DFT results

Task: estimate the DFT-PBEsol result for MgHfO3 (R-3) (on the lattice of CdHfO3) (remark: without LO-TO splitting).
Answer: top optical phonon 594 cm-1

Q: What does r2SCAN0 give for Ca₄ZnSe₅ (I4̄m2, #119)?
A: The calculated smallest direct gap is 3.945 eV.

Task: estimate the DFT (LDA) result for BaSrGe (F4̄3m, #216).
Answer: bulk modulus 26 GPa

Q: What does DFT-PBEsol give for KMg₃ZnPAs₂ (Pmm2, #25)?
A: The shear modulus (Hill average) is 12.80 GPa, the Young's modulus (Hill average) is 33.72 GPa, the Poisson's ratio (Hill average) is 0.318, the longitudinal speed of sound in a polycrystal is 3.864 km/s and the transverse speed of sound in a polycrystal is 1.998 km/s.

Task: estimate the optB88-vdW result for Sn₅GeAs₆ (Cm, #8).
Answer: volume 28.9 Å³/atom

Q: What does rSCAN give for Ti2Pt2GeSi (R3m)?
A: The mean electron mass is 0.57 m_e.

Task: estimate the DFT-r2SCAN result for Cu3Ni3Sn2 (Fmmm) (+1.5% biaxial strain in the (100) plane) (remark: without LO-TO splitting).
Answer: top optical phonon 246 cm-1

Q: What does HISS+SOC give for HgZn₃SeTe₃ (Pmm2, #25) (+2.25% shear, axes [100] and [010])?
A: The calculated smallest direct gap is 1.404 eV, the energy relative to the unstrained cell is 0.716 meV/atom and the shear stress is 0.361 GPa.

Q: What does DFT-r2SCAN give for La2Zn3Al (Cm) (on the lattice of Y2Zn3Al)?
A: The mean distance to the nearest neighbour is 2.734 Å and the mean distance from the La site to its 16 nearest neighbours is 3.300 Å.

Task: estimate the MACE-MPA-0 (machine-learned potential) result for BeZn₃STe₃ (R3m, #160).
Answer: elastic constant C44 20.35 GPa, Poisson's ratio (Hill average) 0.297, longitudinal speed of sound in a polycrystal 4.035 km/s, transverse speed of sound in a polycrystal 2.169 km/s and elastic Debye temperature 244.7 K

Q: What does PET-MAD-S 1.6 (machine-learned potential) give for HfPt₂Au (I4/mmm, #139)?
A: The elastic constant C44 is 89.94 GPa, the Poisson's ratio (Hill average) is 0.313, the longitudinal speed of sound in a polycrystal is 3.885 km/s, the transverse speed of sound in a polycrystal is 2.028 km/s and the elastic Debye temperature is 264.2 K.

Q: What does SevenNet-l3i5 (machine-learned potential) give for LaZnAuAg (R3m)?
A: The lowest optical phonon at the zone centre (negative if imaginary) is 63.30 cm⁻¹.

Task: estimate the MEAM (force field) result for Fe3Al (Fm-3m) (+1.2% biaxial strain in the (111) plane).
Answer: energy relative to the unstrained cell 3.423 meV/atom and mean in-plane stress, positive in tension 3.753 GPa

Task: estimate the DFT-HSE06 result for SrAg2Se2 (P-3m1).
Answer: elastic Debye temperature 211.3 K

Q: What does SevenNet-l3i5+D3(BJ) (machine-learned potential) give for Ag2TlPO4 (I-42m) (on the lattice of Na2TlPO4)?
A: The lowest optical phonon at the zone centre (negative if imaginary) is -55.37 cm⁻¹.

Q: What does DFT (LDA) give for BaSrZnAg (F4̄3m, #216)?
A: The density of states within about 0.2 eV of the Fermi level is 0.795 states/eV per atom and the mean Fermi velocity is 4.381 10⁵ m/s.

Q: What does SevenNet-l3i5 (machine-learned potential) give for TaTi₃C₂Si₂ (Pmm2, #25)?
A: The volume is 13.5 Å³/atom.

Q: What does SevenNet-0 (machine-learned potential) give for Ga3AlN3P (P3m1)?
A: The lowest optical phonon at the zone centre (negative if imaginary) is 73.19 cm⁻¹.

Q: What does DFT-PBEsol give for Ba₃La (I4/mmm, #139)?
A: The bulk modulus is 11 GPa.

Task: estimate the DFT-PBEsol result for BaSrSc₂Se₆ (Cm, #8) (remark: doubtful).
Answer: mean electron mass 1.05 m_e

Task: estimate the DFT-r2SCAN result for RbAcTe2 (P63/mmc).
Answer: lowest optical phonon at the zone centre (negative if imaginary) 22.53 cm⁻¹, mean electronic relative permittivity 5.024, long-wavelength refractive index (mean over directions) 2.241 and birefringence (extraordinary less ordinary index) -0.247

Q: What does PET-OMat-S (machine-learned potential) give for SnGeSe₄ (P4̄2c, #112)?
A: The elastic constant C44 is 13.69 GPa, the Poisson's ratio (Hill average) is 0.296, the longitudinal speed of sound in a polycrystal is 2.649 km/s, the transverse speed of sound in a polycrystal is 1.426 km/s and the elastic Debye temperature is 151.2 K.

Q: What does SevenNet-l3i5 (machine-learned potential) give for ScGa₂AlN₄ (Pmm2, #25) (+1% strain applied along the [100] axis)?
A: The volume is 12.3 Å³/atom.

Task: estimate the DFT-r2SCAN result for NbVN₂ (Pmm2, #25) (superlattice with a 3 + 3 repeat).
Answer: volume 9.7 Å³/atom